First-principles data

| Crystal | Space group | System | Method | Remark | Long-time d-shell moment in the paramagnet (maximum over sites) [μ_B] | Highest instantaneous on-site magnetic moment of the d electrons [μ_B] |
|---|---|---|---|---|---|---|
| InMnTiS3 | Cmcm | neutral S-on-Ti antisite, 36-atom cell | PBEsol+DMFT | not the ground state | 4.055 | 4.148 |
| B2FeMn2 | P4/mbm | sulfur on the boron site, S doping level: 25% | PBEsol+DMFT | - | 2.243 | 2.807 |
| Mo2Se7TeV2 | Cm | neutral interstitial hydrogen atom, supercell of 24 atoms | PBEsol+DMFT | - | 0.562 | 1.922 |
| Pd3Pt2 | I4/mmm | neutral vacant palladium site (next to 8 Pd and 4 Pt), supercell of 25 atoms | PBEsol+DMFT | - | 0.099 | 0.775 |